Computed values

Within r2SCAN, O-vacancy defect near the interface of an amorphous Al2O3 film on amorphous InGaZnO4 (1.4 Å into the amorphous Al2O3 from interface 2, total charge 0, reaction: the O vacancy + H2 → 2 H on its cations) (remark: one path at one site in one model; not checked against measurements) is found to have an initial-state energy, EIS, with the lone neutral site and H2 in the gas phase as the energy zero of 0.24 eV, a TS energy referenced to the separated reactants, neutral site and gas-phase H2 of 1.53 eV and a final-state energy on the reaction path, measured from the unreacted neutral site and isolated H2 of -0.43 eV. O-vacancy defect near the interface of an amorphous SiO2 film on amorphous InGaZnO4 (5.9 Å into the amorphous SiO2 from interface 2, total charge 0, reaction: Si-Si + H2 → Si-H + H-Si) was studied in r2SCAN (remark: one path at one site in one model; may include a change elsewhere in the stack; not checked against measurements), where its initial-state energy, EIS, with the lone neutral site and H2 in the gas phase as the energy zero equals -0.02 eV, its TS energy referenced to the separated reactants, neutral site and gas-phase H2 equals 2.47 eV and its final-state energy on the reaction path, measured from the unreacted neutral site and isolated H2 equals 0.44 eV. a regular C–C bond in the near-interface region of SiO2-covered 4H-SiC polar surfaces (structural model 4) (1.1 Å into the 4H-SiC from interface 1, the Si face, (0001), of 4H-SiC against SiO2, total charge 0, reaction: C-C + H2 → C-H + H-C) was studied in HSE06 (remark: one path at one site in one model; not checked against measurements), where its initial-state energy, EIS, with the lone neutral site and H2 in the gas phase as the energy zero equals 0.23 eV, its TS energy referenced to the separated reactants, neutral site and gas-phase H2 equals 3.65 eV and its final-state energy on the reaction path, measured from the unreacted neutral site and isolated H2 equals -0.10 eV. O-vacancy defect near the interface of an amorphous HfO2 film on amorphous InGaZn4O7 (6.6 Å into the amorphous InGaZn4O7 from interface 2, total charge 0, reaction: the O vacancy + H2 → 2 H on its cations) was studied in RPBE (remark: one path at one site in one model; not checked against measurements), where its initial-state energy, EIS, with the lone neutral site and H2 in the gas phase as the energy zero equals 1.29 eV, its TS energy referenced to the separated reactants, neutral site and gas-phase H2 equals 2.17 eV and its final-state energy on the reaction path, measured from the unreacted neutral site and isolated H2 equals 1.19 eV.